DFT results

We ran OFR2 on CrAg5P [P4/mmm, No. 123] (remark: not the ground state) and found that its net magnetization is 0.64 μ_B/atom. We ran vdW-DF2 on NbBi6O12 [R-3, No. 148] and found that its N(E) within ~0.4 eV of E_F is 0.542 states/eV per atom. When TlNiAlF6 [P312, No. 149] is calculated with DD-RSH-CAM, the maximum local spin moment is 1.871 μB. We ran DFT-LDA on W2Mo2SeTe7 [P3m1] (remark: doubtful: it includes the strain energy of another functional's geometry) and found that its formation energy is -0.23 eV/atom. When La2YSnSb [Pmc21, No. 26] is calculated with PET-MAD-S 1.6 (machine-learned potential), the frequency of the lowest Γ-point optical mode (negative values denote imaginary frequencies) is 52.08 cm⁻¹. We ran mBEEF on R-phase NiTi [P-3, No. 147] and found that its N(E) within ~0.4 eV of E_F is 1.090 states/eV per atom. We ran r2SCAN meta-GGA on ZrTiPt10P2 [I4/mmm, No. 139] and found that its mass density is 16.38 g/cm3, its mean NN distance is 2.558 angstrom, its a-axis length is 5.617 angstrom, its unit-cell parameter c is 13.83 angstrom and its mean bond length between the Zr site and its 12 nearest neighbours is 2.829 angstrom. When LaCoGe [P4/nmm, No. 129] (-1.5% biaxial strain in the (001) plane) is calculated with rVV10, the N(E) within ~0.2 eV of E_F is 0.615 states/eV per atom, the degree of spin polarisation around E_F is 29.26 %, the maximum local spin moment is 0.484 μB, the MCA energy (positive for easy-axis anisotropy) is -0.024 meV/atom, the K_u is -0.183 MJ/m³ and the orbital contribution to the magnetic moment of the most magnetic element is 0.021 μB. We ran PBEsol+DMFT on Nb2V2Si4As3P [I4mm, No. 107] and found that its calculated VBM–CBM gap is 0.00 eV. We ran PET-OMat-S (machine-learned potential) on CrFe2Al [P4/mmm, No. 123] and found that its formation energy is -0.16 eV/atom. We ran rMS-RPBEl on LaIr2SnSi [I4mm, No. 107] (on the lattice of LaIr2GeSi) and found that its N(E) within ~0.2 eV of E_F is 0.367 states/eV per atom. We ran r2SCAN meta-GGA on BaSnCuSe3 [P21/m] (-2% biaxial strain in the (010) plane) and found that its N(E) within ~0.4 eV of E_F is 0.393 states/eV per atom, its total energy per atom referenced to zero strain is 4.650 meV/atom and its mean in-plane stress (negative in compression) is -1.488 GPa. We ran MACE-MPA-0 (machine-learned potential) on Rh4NiAgAl6 [C2/m, No. 12] and found that its volume per atom is 13.7 A^3/atom. When VFe2C [Pna21, No. 33] (-2.25% uniaxial strain along [100]) is calculated with r2SCAN meta-GGA (remark: doubtful), the N(E) within ~0.4 eV of E_F is 0.626 states/eV per atom, the degree of spin polarisation around E_F is -33.43 %, the maximum local spin moment is 2.306 μB, the total energy per atom referenced to zero strain is 3.983 meV/atom and the longitudinal stress in uniaxial tension (+) or compression (−) is -5.339 GPa. We ran r²SCAN-L on YPt2Ge2 [I4/mmm, No. 139] and found that its N(E) within ~0.4 eV of E_F is 0.536 states/eV per atom. In experiments on LaAlO3 (R-3c), the band gap is 5.6 eV (perovskite). When rhombohedral LaAlO3 [R-3c] is calculated with rMGGAC, the calculated VBM–CBM gap is 4.60 eV. When Hf2S [P63/mmc, No. 194] is calculated with DFT (PBEsol) (remark: doubtful), the N(E) within ~0.2 eV of E_F is 0.451 states/eV per atom. When Sn4GeS4Se6 [P3m1, No. 156] is calculated with DFT-LDA (remark: doubtful: it includes the strain energy of another functional's geometry), the formation energy is -0.34 eV/atom. When POI3 [Pmn21] is calculated with DD-PBE0, the calculated VBM–CBM gap is 4.18 eV. When Au5Sn [R32, No. 155] (-3% biaxial strain in the (11-20) plane) is calculated with OFR2, the N(E) within ~0.2 eV of E_F is 0.304 states/eV per atom. When W6PtNi [P4/mmm, No. 123] is calculated with r2SCAN meta-GGA, the a-axis length is 3.942 angstrom, the unit-cell parameter c is 7.800 angstrom, the mass density is 18.59 g/cm3 and the mean NN distance is 2.746 angstrom. We ran vdW-DF-cx on Ti4AuAsO2 [P-6m2] and found that its calculated VBM–CBM gap is 0.00 eV. We ran HISS on TiTa5Ge3 [R3] (+0.8% biaxial strain in the (0001) plane) and found that its N(E) within ~0.2 eV of E_F is 0.323 states/eV per atom, its total energy per atom referenced to zero strain is 1.015 meV/atom and its mean in-plane stress (negative in compression) is 1.230 GPa. We ran r2SCAN meta-GGA on Ba2AsVN4 [P4mm, No. 99] (on the lattice of Ba2PVN4) and found that its mean NN distance is 2.091 angstrom and its mean distance between the As site and its first-shell neighbors is 1.798 angstrom.